{"compound": "ZnWSe4", "space_group": "Pnc2", "method": "MS-PBEl", "DOS within ~0.4 eV of EF [states/eV per atom]": 0.392}
{"compound": "monoclinic Zr₃TaSe₇Te", "space_group": "Cm, #8", "system": "nanosheet, 2 layers", "method": "r²SCAN+D3(BJ)", "electron work function [eV]": 5.07}
{"compound": "orthorhombic ordered PbSe₀.₇₅Te₀.₂₅", "space_group": "Cmmm, #65", "system": "Pbᵢ⁰, 32-atom cell, from the pure elements", "method": "GGA-PBEsol", "ΔEf [eV]": 2.46}
{"compound": "Ni2CuSb", "space_group": "Fm-3m", "method": "MS-B86bl", "DOS within ~0.2 eV of EF [states/eV per atom]": 0.484, "average Fermi velocity [10⁵ m/s]": 6.563}
{"compound": "tetragonal V₄Al₅", "space_group": "I4/mmm, #139", "system": "(001) slab, 5.3 Å film", "method": "r²SCAN", "specific surface energy [J m⁻²]": 1.94}
{"compound": "orthorhombic HfNbTi₂O₈", "space_group": "Pmm2, #25", "system": "V_O⁰ (site 6 of 8), 24-atom cell", "method": "HISS", "DOS within ~0.4 eV of EF [states/eV per atom]": 0.206}
{"compound": "tetragonal ZrNi₂Si₂", "space_group": "I4/mmm, #139", "method": "HSE", "DOS within ~0.4 eV of EF [states/eV per atom]": 0.393}
{"compound": "triclinic NbS₂F₂", "space_group": "P1̄, #2", "method": "r²SCAN+D3(BJ)-ATM+SOC", "electron effective mass m* [m_e]": 2.26}